First-principles data

1. w-AlN with Mg at 18.8% of the metal sites and charge-balancing vacancies at 6.25% of the N sites, fully relaxed, single Al39Mg9N45 SQS: LDA longitudinal acoustic velocity along c (open circuit) 9.50 km s⁻¹
2. w-Al0.75Sc0.25N with Be at 12.5% of the metal sites and charge-balancing vacancies at 4.17% of the N sites, fully relaxed, single Al30Sc12Be6N46 SQS: PBEsol longitudinal acoustic velocity along c (open circuit) 8.32 km s⁻¹
3. wurtzite AlN with Sc on 16.7% of the cation sites, (0001) film at -1% biaxial strain, one quasi-random Al40Sc8N48 cell: PBEsol (remark: not checked against measurements) longitudinal acoustic velocity along c (open circuit) 9.76 km s⁻¹
4. wurtzite AlN with Lu on 8.33% of the cation sites, (0001) film at +1% biaxial strain, one quasi-random Al44Lu4N48 cell: r²SCAN (remark: not checked against measurements) longitudinal acoustic velocity along c (open circuit) 9.24 km s⁻¹
5. wurtzite AlN with Zn on 12.5% of the cation sites and W on 4.17% of the cation sites, stress-free, one quasi-random Al40Zn6W2N48 cell: LDA longitudinal acoustic velocity along c (open circuit) 9.10 km s⁻¹
6. wurtzite AlN with Sr on 25% of the cation sites and Hf on 25% of the cation sites, stress-free, one quasi-random Al24Sr12Hf12N48 cell: LDA longitudinal acoustic velocity along c (open circuit) 5.30 km s⁻¹
7. wurtzite Al0.67Sc0.33N with compensating vacancies on 2.08% of the cation sites and compensating vacancies on 2.08% of the N sites, stress-free, one quasi-random Al31Sc16N47 cell: HSE06 longitudinal acoustic velocity along c (open circuit) 8.46 km s⁻¹
8. wurtzite ZnO with 8.33% Be on the cation sublattice, (0001) epitaxial film, -3% biaxial strain, alloy modeled by one Zn44Be4O48 SQS: r²SCAN (remark: not checked against measurements) longitudinal acoustic velocity along c (open circuit) 7.20 km s⁻¹
9. wurtzite GaN with Dy on 25% of the cation sites, stress-free, one quasi-random Ga36Dy12N48 cell: r2SCAN+rVV10 (remark: not checked against measurements) longitudinal acoustic velocity along c (open circuit) 6.27 km s⁻¹
10. wurtzite GaN, stress-free: r²SCAN (remark: not checked against measurements) longitudinal acoustic velocity along c (open circuit) 8.14 km s⁻¹
11. wurtzite GaN with 8.33% Gd on the cation sublattice, (0001) epitaxial film, +1% biaxial strain, alloy modeled by one Ga44Gd4N48 SQS: r2SCAN+rVV10 (remark: not checked against measurements) longitudinal acoustic velocity along c (open circuit) 7.28 km s⁻¹
12. Mg-Mo co-doped wurtzite AlN with 6.25% Mg and 2.08% Mo on the cation sites, fully relaxed, single Al44Mg3MoN48 SQS: r2SCAN+rVV10 longitudinal acoustic velocity along c (open circuit) 10.52 km s⁻¹